Simulation summary

Formula, Space group, Functional, Theoretical band gap [eV]
In2GaAl2As5, "C2/m, #12", HSE06, 0.00